{"compound": "Ga3AlSb4", "space_group": "R3m", "method": "GGA-PBEsol", "ΔE_f [eV/atom]": -0.12}
{"compound": "NiZnTi2O6", "space_group": "R3", "system": "-1% uniaxial strain along [1-100]", "method": "SevenNet-0 (machine-learned potential)", "atomic volume [A^3/atom]": 10.5}
{"compound": "ordered Hf0.5Zr0.5S1.5Se0.5", "space_group": "P3m1", "method": "PBE+D3(BJ)", "incompressibility [GPa]": 39}
{"compound": "AlTaO4", "space_group": "Cmc21", "system": "at 5 GPa", "method": "GGA-PBEsol", "remark": "doubtful", "harmonic mean of the directional hole effective masses [m_0]": 1.167}